Pt2Co4MoTa (space group Amm2, No. 38), neutral Pt_Ta, cell size N_atoms = 32 | r2SCAN | DOS within ~0.4 eV of E_F 0.625 states/eV per atom | spin polarization near the Fermi level -0.78 % | net spin magnetic moment per cell 19.6 Bohr magnetons | highest spin magnetic moment among all atomic sites 1.634 Bohr magnetons
CuYMg (space group C2/m, No. 12), Sn_Mg, substitution level 1/12 | r2SCAN | DOS within ~0.4 eV of E_F 0.676 states/eV per atom
Al7AuLa2 (space group P4mm, No. 99), neutral Va_La (next to 16 Al), cell size N_atoms = 40 | HSE06 | DOS within ~0.4 eV of E_F 0.253 states/eV per atom
Zr12V11BiC4 (space group R3m) | r2SCAN | DOS within ~0.4 eV of E_F 1.153 states/eV per atom
Ag5Se4 (space group I4/m, No. 87), Au_Ag (6-fold site), substitution level 1/15 | HSE06 | DOS within ~0.4 eV of E_F 0.340 states/eV per atom
rock-salt TiC (space group Fm-3m), Cr substituting for Ti, 1 in 16 | vdW-DF3-opt1 | DOS within ~0.4 eV of E_F 0.293 states/eV per atom
Al2CuIr (space group Cmme, No. 67), Pb_Ir, 25% Pb doping | MVS | DOS within ~0.4 eV of E_F 0.241 states/eV per atom
Pd4La3Ca3 (space group C2, No. 5) | v2-sregTM | DOS within ~0.4 eV of E_F 0.765 states/eV per atom